Computed values

Crystal & Space group & System & Theory & Density of states within about 0.2 eV of the Fermi level [states/eV per atom] \\
\hline
PbSi$_3$Ge$_4$ & R3m & ε$_{biax}$ = -2.25% in the (0001) plane, all other strains zero & LAK & 0.133 \\
Ta$_2$ZrHfSi$_2$ & I4mm & - & TM & 0.447 \\